According to r2SCAN, monoclinic ordered Hg0.125Zn0.875Te (space group Pm, no. 6) has a me* of 0.10 mₑ.

According to PBE+D3(BJ), B2 LaMg (space group Pm-3m, no. 221) (-3% biaxial strain in the (001) plane, other dimensions held) (remark: doubtful) has an elastic strain energy of 14.05 meV per atom.

At the WC level, trigonal Ga3NPSb (space group P3m1, no. 156) shows a density of electronic states g(E) within roughly 0.2 eV on either side of the Fermi level of 0.199 states/eV per atom.

According to PBEsol, tetragonal ordered Zn2Sn0.5Si0.5O4 (space group I-4, no. 82) has an a-axis lattice constant of 7.149 Å, a unit cell dimension c of 6.743 Å, a mass density of 5.168 g/cm3, a mean nearest-neighbor separation of 1.835 Å, a minimum first-shell coordination distance d_min of Zn of 1.931 Å and a distance from Zn to its farthest first-shell neighbor of 2.001 Å.